DFT results

| compound | symmetry | case | method | remark | result |
|---|---|---|---|---|---|
| Au1 Cu1 Sb2 | - | slab model of the (101̄0) surface, slab thickness of about 11 Å | PBE+D3 | doubtful | N(E) within ~0.2 eV of EF 0.313 states/eV per atom |
| S2 Se2 Sn1 Zr1 | P2/m | ultrathin sheet, 2 layers thick | PBEsol | doubtful | N(E) within ~0.2 eV of EF 0.181 states/eV per atom |
| Ge1 Ni1 Pd1 Si1 | P2₁/m | - | PBE | - | N(E) within ~0.2 eV of EF 0.299 states/eV per atom |
| In2BiTe3 | P-3m1 | (10-10) surface, 7.7 Å film | PBEsol | doubtful | N(E) within ~0.2 eV of EF 0.463 states/eV per atom |
| Li1 S4 Ta2 | P3̄m1 | ultrathin sheet, 1-layer slab | LDA | - | N(E) within ~0.2 eV of EF 0.366 states/eV per atom |
| Al2 Ni1 Ta1 | I4̄m2 | (100) facet, 7.5 Å thick | PBE | - | N(E) within ~0.2 eV of EF 0.774 states/eV per atom |
| Ge2SiC | R3m | (11-20) surface, 7.1 Å film | LDA | - | N(E) within ~0.2 eV of EF 0.233 states/eV per atom |
| NiCu | - | (11-20) film, about 7 Å thick ({110} on the underlying cubic axes), with Pt for the outermost Cu | PBEsol | - | N(E) within ~0.2 eV of EF 1.304 states/eV per atom; spin polarization near EF -66.65 %; largest local spin magnetic moment μ_spin 0.720 μB |
| CuO | P42/mmc | (101) surface, 7.6 Å film | BLYP+U | - | N(E) within ~0.2 eV of EF 0.634 states/eV per atom |
| CdCoTe2 | R3m | - | PBEsol | not the ground state | N(E) within ~0.2 eV of EF 0.796 states/eV per atom; largest local spin magnetic moment μ_spin 1.563 μB |
| Fe1 Ni3 | - | slab model of the (111) surface, thickness ≈ 8 Å, Pt substituted for the outermost Ni | PBEsol | - | N(E) within ~0.2 eV of EF 0.798 states/eV per atom; largest local spin magnetic moment μ_spin 2.915 μB |
| fcc Sn | - | (111) facet, 13.7 Å thick | LDA | - | N(E) within ~0.2 eV of EF 0.497 states/eV per atom |